Simulation summary

CH3C(C)CCH3 + O → CH3C(C)CCH2 + OH reaction with all species adsorbed on Ru(0001) by r²SCAN+rVV10//rev-vdW-DF2 (remark: the same calculation in rev-vdW-DF2 missed its lab check) => E_a relative to separately adsorbed reactants 1.42 eV